Computed values

Compound & Space group & Case & Functional & Remark & Result \\
\hline
Ti$_2$HfTe$_6$ & P-31c, no. 163 & - & r²SCAN+D3(BJ) & - & DOS near E$_F$ (about ±0.4 eV) 0.426 states/eV per atom; ΔE relative to the P-31m ordered structure (67% unlike pairs) -0.448 meV/atom \\
Al$_2$Mn$_3$B$_2$ & Cmmm, no. 65 & spins ferromagnetic & PBEsol & - & DOS near E$_F$ (about ±0.4 eV) 0.671 states/eV per atom; spin polarization around the Fermi energy -27.16 %; largest atomic spin magnetic moment 1.670 Bohr magnetons \\
Pb$_3$GeHg$_2$Te$_6$ & Cmmm, no. 65 & - & PBEsol & - & DOS near E$_F$ (about ±0.4 eV) 0.318 states/eV per atom \\
CuSrO$_6$I & P-31c, no. 163 & -3% biaxial strain in the (0001) plane & r2SCAN & doubtful: the average over energy may be far from the value at the Fermi level itself, and can even change the other way & DOS near E$_F$ (about ±0.4 eV) 0.556 states/eV per atom \\